Computed values

| Formula | Space group | Method | Mixing energy relative to Au$_3$Cu$_5$ and Ag$_3$Cu$_5$ in the Cmmm structure [meV atom⁻¹] |
|---|---|---|---|
| Ag2AuCu5 | Cmmm | PET-MAD-S 1.6 (machine-learned potential) | 2.156 |